Computed values

DFT-r2SCAN predicts that Sc2NS (P6_3/mmc, No. 194) has a unscreened plasma energy of free electrons of 3.84 eV, a least unscreened plasma energy over polarisations of 1.47 eV, a lowest plasmon of 14.75 eV, a sunlight absorbed by an opaque piece of 60 %, a daylight through a 10 nm film of 43 % and a width of hyperbolic range of 0.66 eV.